DFT results

Crystal; System; Functional; Remark; Result
substrate-free ZrO₂ film with a thickness of 3 cation layers, cut parallel to the (010) plane of the polar Pca21 crystal; polar axis ∥ c, adsorbate-free; r²SCAN+rVV10; "not checked against measurements; it may have no barrier to the lower form; only metastable"; "⟨dM–O⟩ for μ_2-O at the lower-E_vac surface 1.99 Å; average net charge from Bader partitioning for oxygen bonded to 2 cations at the surface with the lower vacuum energy level -1.23 e; ⟨dM–O⟩ for μ_4-O at the lower-E_vac surface 2.25 Å; average net charge from Bader partitioning for oxygen bonded to 4 cations at the surface with the lower vacuum energy level -1.37 e"
isolated slab with 5 metal-atom layers built from bulk P21/c Hf₀.₅Zr₀.₅O₂ in the (001) orientation; alternating Hf/Zr atomic layers, clean surfaces; r²SCAN+rVV10; not checked against measurements; "average M–O_2c bond length at the higher-vacuum-level surface 2.03 Å; avg. O Bader charge (bound to 2 cations, higher-E_vac face) -1.28 e; average M–O_3c bond length at the higher-vacuum-level surface 2.06 Å; avg. O Bader charge (bound to 3 cations, higher-E_vac face) -1.28 e; average M–O_4c bond length at the higher-vacuum-level surface 2.24 Å; avg. O Bader charge (bound to 4 cations, higher-E_vac face) -1.37 e"
a free-standing (100) film of 12 cation layers cut from polar orthorhombic (Pmn21) HfO2; indexed on a 3.4 × 5.1 × 3.8 Å cell, bare; r²SCAN+rVV10; not checked against measurements; "avg. bond length of surface O (CN = 2) 2.01 Å; average Bader charge of 2-fold coordinated surface O -1.29 e; avg. bond length of surface O (CN = 3) 2.14 Å; average Bader charge of 3-fold coordinated surface O -1.33 e"